Computed values

amorphous In-Ga-Zn-O (In:Ga:Zn = 4:2:3), O atom (bonded to 2 In and 2 Ga; to 1 In and 2 Ga without the defect; 3.84 Å from the defect) at an O vacancy (charge 0; the missing O was bonded to 2 In and 1 Zn; nearest metals In at 1.8 Å, Zn at 2.0 Å, In at 2.1 Å, In at 3.5 Å and Ga at 3.5 Å)
functional: r²SCAN
remark: not checked against measurements; a learned potential made the glass; with the core hole its sign may differ
initial-state O 1s binding-energy shift (relative to its element's mean in the defect-free film): 0.68 eV
initial-state O 1s binding-energy shift (relative to the same atom without the defect): -0.13 eV

amorphous Ga-Zn oxide (Ga:Zn = 1:5), O atom (of a hydroxyl; neighbours Zn at 2.00 Å (which has 4 O), Zn at 2.00 Å (4 O), Zn at 2.20 Å (3 O); H at 0.994 Å; 0.99 Å from the defect) at interstitial H (charge -1; as a hydroxyl; nearest metals Zn at 2.3 Å, Zn at 2.3 Å, Zn at 2.4 Å, Zn at 2.6 Å and Zn at 2.9 Å)
functional: r²SCAN
remark: not checked against measurements; a learned potential made the glass; it may ionize in a larger cell; metals trap two of the electrons, and in HSE06 such forms are almost never as stable as charge +1; includes a lasting rearrangement of the glass; without the cell's charged background, about 0.2 eV higher per unit of positive charge; with the core hole its sign may differ
initial-state O 1s binding-energy shift (relative to its element's mean in the defect-free film): 0.62 eV
initial-state O 1s binding-energy shift (relative to the same atom without the defect): 0.76 eV

amorphous indium-gallium oxide (1:1 In:Ga), O atom (bonded to 1 In and 3 Ga; to 3 Ga without the defect; 3.34 Å from the defect) at an O vacancy with one H 3.3 Å away (charge -1; as H on metal; the missing O was bonded to 1 In and 2 Ga; the metals nearest to the vacant site are In at 1.5 Å, Ga at 1.7 Å, Ga at 2.7 Å, Ga at 3.5 Å and In at 3.7 Å)
functional: r²SCAN
remark: not checked against measurements; a learned potential made the glass; metals trap two of the electrons, and in HSE06 such forms are almost never as stable as charge +1; without the cell's charged background, about 0.2 eV higher per unit of positive charge; with the core hole its sign may differ
initial-state O 1s binding-energy shift (relative to its element's mean in the defect-free film): -0.13 eV
initial-state O 1s binding-energy shift (relative to the same atom without the defect): -0.50 eV

amorphous In-Ga-Zn-O (In:Ga:Zn = 1:4:1), O atom (bonded to 1 In and 2 Ga; 3.96 Å from the defect) at interstitial H (charge +1; as a hydroxyl; nearest metals Ga at 2.5 Å, Ga at 2.6 Å, Ga at 2.6 Å, Ga at 3.1 Å and Ga at 3.2 Å)
functional: r²SCAN
remark: not checked against measurements; a learned potential made the glass; without the cell's charged background, about 0.2 eV higher per unit of positive charge; with the core hole its sign may differ
initial-state O 1s binding-energy shift (relative to its element's mean in the defect-free film): -0.11 eV
initial-state O 1s binding-energy shift (relative to the same atom without the defect): 0.12 eV